Computed values

crystal & symmetry & method & absorption cross section per unit volume of a small sphere in water from 400 to 700 nm [μm²/μm³] & absorption cross section per unit volume of a small sphere in water from 700 to 1350 nm [μm²/μm³] \\
\hline
La6PtAu5 & Immm, No. 71 & r²SCAN & 30 & 7.3 \\
Sc8PTe3S3 & R-3m, No. 166 & r²SCAN & 22 & 9.9 \\
NiPdAuIn & F-43m, No. 216 & r²SCAN & 23 & 6.6 \\
CaCu2Ge & P63/mmc, No. 194 & r²SCAN & 24 & 5.8 \\